compound  symmetry  case  functional  remark  result
Ti5Rh4Pd(101)  #123  slab thickness = 11.5 Å  r2SCAN  -  density of states within about 0.2 eV of the Fermi energy 0.856 states/eV per atom
ScIBr  P21/m  sheet, 1 layer  r²SCAN+D3(BJ)  doubtful: the cells may differ in a second way, such as a distortion that only some of them made, so their differences needn't come from the stated change  density of states within about 0.2 eV of the Fermi energy 0.751 states/eV per atom
BaMg2Si2  I4/mmm  (100) surface, 13.8 Å film  PBEsol  -  density of states within about 0.2 eV of the Fermi energy 0.383 states/eV per atom
HfTaVC2  #160  -  HSE03  -  density of states within about 0.2 eV of the Fermi energy 0.406 states/eV per atom
MgScS2(11-20)  #166  slab thickness = 9.0 Å  HSE06  -  density of states within about 0.2 eV of the Fermi energy 0.415 states/eV per atom
InGe6Te8  #148  sheet, number of layers: 2  rMS-RPBEl  -  density of states within about 0.2 eV of the Fermi energy 0.524 states/eV per atom
Ti2Ni2Al(100)  #127  slab thickness = 10.1 Å  vdW-DF-cx  -  density of states within about 0.2 eV of the Fermi energy 0.984 states/eV per atom
CaRh2Ge2  P4/nmm  (100) surface, 6.3 Å film  LDA  -  density of states within about 0.2 eV of the Fermi energy 0.551 states/eV per atom
ordered InAs0.5Sb0.5(100)  #129  slab thickness = 8.5 Å  r2SCAN  doubtful  density of states within about 0.2 eV of the Fermi energy 0.346 states/eV per atom
TiCu2(10-10)  #194  slab thickness = 12.5 Å  r2SCAN  -  density of states within about 0.2 eV of the Fermi energy 0.703 states/eV per atom; spin polarization around the Fermi energy 4.47 %; largest single-site spin moment (m_max) 1.300 μB
NbRh(001)  #10  slab thickness = 11.3 Å  HSE03  -  density of states within about 0.2 eV of the Fermi energy 0.633 states/eV per atom
ScTiIrNi(110)  #216  slab thickness = 4.4 Å  r²SCAN+rVV10  -  density of states within about 0.2 eV of the Fermi energy 0.936 states/eV per atom